Calculated properties

When TaNbS₄ (P6̄m2) (wavelength: 633, thickness: 10) is calculated with DFT-r2SCAN, the chroma C* is 11, the share of sunlight that a flat surface absorbs is 68 %, the transmittance of daylight through a film 10 nm thick is 69 %, the width of the hyperbolic range of photon energy is 0.00 eV and the contrast of the reflectance between polarisations at 633 nm is 4 points.
We ran DFT-PBEsol on Mg₃Zn₅B (P6̄2m) (wavelength: 633, thickness: 10) and found that its chroma C* is 3, its share of sunlight that a flat surface absorbs is 22 %, its transmittance of daylight through a film 10 nm thick is 24 %, its width of the hyperbolic range of photon energy is 0.00 eV and its contrast of the reflectance between polarisations at 633 nm is 4 points.
When Mg₂Pd (Pnma) (wavelength: 633, thickness: 10) is calculated with DFT-PBE, the chroma C* is 14, the share of sunlight that a flat surface absorbs is 22 %, the transmittance of daylight through a film 10 nm thick is 44 %, the width of the hyperbolic range of photon energy is 0.00 eV and the contrast of the reflectance between polarisations at 633 nm is 5 points.
We ran DFT-PBE on Cu5Sn (R32) (wavelength: 633, thickness: 10) and found that its chroma C* is 5, its share of sunlight that a flat surface absorbs is 26 %, its share of daylight that a film 10 nm thick passes is 32 % and its width of the hyperbolic range of photon energy is 0.00 eV.
When OsIrBeB₂ (P4/nmm) (wavelength: 633, thickness: 10) is calculated with DFT-r2SCAN, the chroma C* is 4, the share of sunlight that a flat surface absorbs is 48 %, the transmittance of daylight through a film 10 nm thick is 33 %, the width of the hyperbolic range of photon energy is 0.49 eV and the contrast of the reflectance between polarisations at 633 nm is 15 points.
We ran DFT-PBEsol on V2IrB2 (P4/mbm) (wavelength: 633, thickness: 10) and found that its chroma C* is 3, its share of sunlight that a flat surface absorbs is 40 %, its transmittance of daylight through a film 10 nm thick is 19 %, its width of the hyperbolic range of photon energy is 0.00 eV, its contrast of the reflectance between polarisations at 633 nm is 14 points and its mean absorption of a small sphere in water from 400 to 700 nm is 10.3 μm² per μm³.
When CaMg2Cd2 (P4/mbm) (wavelength: 633, thickness: 10) is calculated with DFT-PBE, the chroma C* is 7, the share of sunlight that a flat surface absorbs is 19 %, the transmittance of daylight through a film 10 nm thick is 35 %, the width of the hyperbolic range of photon energy is 0.00 eV and the contrast of the reflectance between polarisations at 633 nm is 5 points.
When Zr₃O (P6₃22) (wavelength: 633, thickness: 10) is calculated with DFT-r2SCAN, the chroma C* is 3, the share of sunlight that a flat surface absorbs is 45 %, the transmittance of daylight through a film 10 nm thick is 20 %, the width of the hyperbolic range of photon energy is 0.00 eV and the contrast of the reflectance between polarisations at 633 nm is 7 points.
When Li2Pd2Sb (R-3m) (wavelength: 633, thickness: 10) is calculated with DFT-PBE, the chroma C* is 20, the share of sunlight that a flat surface absorbs is 36 %, the share of daylight that a film 10 nm thick passes is 49 % and the width of the hyperbolic range of photon energy is 0.00 eV.
When Ca2Pt2Ge (Immm) (wavelength: 633, thickness: 10) is calculated with DFT-PBE, the chroma C* is 8, the share of sunlight that a flat surface absorbs is 44 %, the transmittance of daylight through a film 10 nm thick is 41 %, the width of the hyperbolic range of photon energy is 0.45 eV and the contrast of the reflectance between polarisations at 633 nm is 57 points.
When YZnSi (P6̄m2) (wavelength: 510, thickness: 10) is calculated with r²SCAN+rVV10, the chroma C* is 6, the share of sunlight that a flat surface absorbs is 53 %, the transmittance of daylight through a film 10 nm thick is 30 %, the width of the hyperbolic range of photon energy is 0.00 eV and the contrast of the reflectance between polarisations at 510 nm is 12 points.
We ran DFT-r2SCAN on Sn₃TaS₂ (R3m) (wavelength: 633, thickness: 10) and found that its chroma C* is 6, its share of sunlight that a flat surface absorbs is 26 %, its share of daylight that a film 10 nm thick passes is 23 % and its width of the hyperbolic range of photon energy is 0.63 eV.
When SrPtB (P6̄m2) (wavelength: 532, thickness: 10) is calculated with DFT-PBEsol, the chroma C* is 7, the share of sunlight that a flat surface absorbs is 41 %, the transmittance of daylight through a film 10 nm thick is 32 %, the width of the hyperbolic range of photon energy is 0.88 eV and the contrast of the reflectance between polarisations at 532 nm is 27 points.
When KAuCd₄As₂ (R3̄m) (wavelength: 633, thickness: 10) is calculated with DFT-r2SCAN, the chroma C* is 9, the share of sunlight that a flat surface absorbs is 55 %, the share of daylight that a film 10 nm thick passes is 38 % and the width of the hyperbolic range of photon energy is 0.43 eV.
We ran DFT-PBE on Ba₂Zn₃Se (R3̄m) (wavelength: 633, thickness: 10) and found that its chroma C* is 21, its share of sunlight that a flat surface absorbs is 50 %, its transmittance of daylight through a film 10 nm thick is 61 %, its width of the hyperbolic range of photon energy is 1.01 eV and its contrast of the reflectance between polarisations at 633 nm is 29 points.
When PtGaAl (F4̄3m) (wavelength: 633, thickness: 10) is calculated with DFT-PBEsol, the chroma C* is 46, the share of sunlight that a flat surface absorbs is 22 %, the transmittance of daylight through a film 10 nm thick is 58 %, the width of the hyperbolic range of photon energy is 0.00 eV, the contrast of the reflectance between polarisations at 633 nm is 0 points and the mean absorption of a small sphere in water from 400 to 700 nm is 34.6 μm² per μm³.
We ran DFT-r2SCAN on NbMoTe (P4/nmm) (wavelength: 633, thickness: 10) and found that its chroma C* is 4, its share of sunlight that a flat surface absorbs is 43 %, its transmittance of daylight through a film 10 nm thick is 20 %, its width of the hyperbolic range of photon energy is 0.06 eV and its contrast of the reflectance between polarisations at 633 nm is 8 points.
We ran DFT-r2SCAN on Ta2Nb3 (I4/mmm) and found that its chroma C* is 5, its lightness L* is 74, its yellowness b* is -4, its least plasma energy over polarisations is 8.06 eV, its plasmonic quality −ε1/ε2 at 633 nm is 0.18 and its reflectance at 633 nm is 49 %.
We ran DFT-PBEsol on CaLuRh₄ (F4̄3m) (wavelength: 633, thickness: 10) and found that its chroma C* is 7, its share of sunlight that a flat surface absorbs is 31 %, its transmittance of daylight through a film 10 nm thick is 23 %, its width of the hyperbolic range of photon energy is 0.00 eV, its contrast of the reflectance between polarisations at 633 nm is 0 points and its mean absorption of a small sphere in water from 400 to 700 nm is 15.4 μm² per μm³.
We ran DFT-PBE on Mg₄Pt₄Ga (I4/mmm) (wavelength: 633, thickness: 10) and found that its chroma C* is 7, its share of sunlight that a flat surface absorbs is 30 %, its share of daylight that a film 10 nm thick passes is 35 % and its width of the hyperbolic range of photon energy is 0.00 eV.
When TaTe₃ (P2₁/m) (wavelength: 633, thickness: 10) is calculated with DFT-r2SCAN, the chroma C* is 2, the share of sunlight that a flat surface absorbs is 53 %, the share of daylight that a film 10 nm thick passes is 33 % and the width of the hyperbolic range of photon energy is 0.24 eV.
When KBa₂Ge₂Cl (Cmmm) (wavelength: 633, thickness: 10) is calculated with DFT-r2SCAN, the chroma C* is 7, the share of sunlight that a flat surface absorbs is 68 %, the transmittance of daylight through a film 10 nm thick is 49 %, the width of the hyperbolic range of photon energy is 0.08 eV and the contrast of the reflectance between polarisations at 633 nm is 17 points.
We ran DFT-PBE on LiMgPd (Pnma) (wavelength: 633, thickness: 10) and found that its chroma C* is 10, its share of sunlight that a flat surface absorbs is 24 %, its transmittance of daylight through a film 10 nm thick is 46 %, its width of the hyperbolic range of photon energy is 0.00 eV and its contrast of the reflectance between polarisations at 633 nm is 6 points.
When Sc₂TlC (P6₃/mmc) (wavelength: 633, thickness: 10) is calculated with DFT-r2SCAN, the chroma C* is 8, the share of sunlight that a flat surface absorbs is 49 %, the transmittance of daylight through a film 10 nm thick is 36 %, the width of the hyperbolic range of photon energy is 0.29 eV and the contrast of the reflectance between polarisations at 633 nm is 10 points.
When YPdGa (Pnma) (wavelength: 633, thickness: 10) is calculated with DFT-PBE, the chroma C* is 9, the share of sunlight that a flat surface absorbs is 39 %, the transmittance of daylight through a film 10 nm thick is 38 %, the width of the hyperbolic range of photon energy is 0.00 eV and the contrast of the reflectance between polarisations at 633 nm is 4 points.
We ran DFT-PBEsol on ReCoB (Pnma) (wavelength: 450, thickness: 10) and found that its chroma C* is 6, its share of sunlight that a flat surface absorbs is 37 %, its transmittance of daylight through a film 10 nm thick is 13 %, its width of the hyperbolic range of photon energy is 0.00 eV and its contrast of the reflectance between polarisations at 450 nm is 14 points.
When ThTc₃C (Pm3̄m) (wavelength: 633, thickness: 10) is calculated with DFT-PBEsol, the chroma C* is 3, the share of sunlight that a flat surface absorbs is 42 %, the share of daylight that a film 10 nm thick passes is 26 % and the width of the hyperbolic range of photon energy is 0.00 eV.
When RhTe (Pm-3m) (wavelength: 633, thickness: 10) is calculated with DFT-PBEsol, the chroma C* is 11, the share of sunlight that a flat surface absorbs is 37 %, the share of daylight that a film 10 nm thick passes is 20 % and the width of the hyperbolic range of photon energy is 0.00 eV.
When Li2CuSi2 (I41/amd) (wavelength: 633, thickness: 10) is calculated with DFT-r2SCAN, the chroma C* is 21, the share of sunlight that a flat surface absorbs is 44 %, the transmittance of daylight through a film 10 nm thick is 66 %, the width of the hyperbolic range of photon energy is 0.00 eV and the contrast of the reflectance between polarisations at 633 nm is 17 points.
When Au₄Sn₅ (I4/m) (wavelength: 633, thickness: 10) is calculated with DFT-PBEsol, the chroma C* is 1, the share of sunlight that a flat surface absorbs is 25 %, the transmittance of daylight through a film 10 nm thick is 17 %, the width of the hyperbolic range of photon energy is 0.00 eV, the contrast of the reflectance between polarisations at 633 nm is 10 points and the mean absorption of a small sphere in water from 400 to 700 nm is 11.2 μm² per μm³.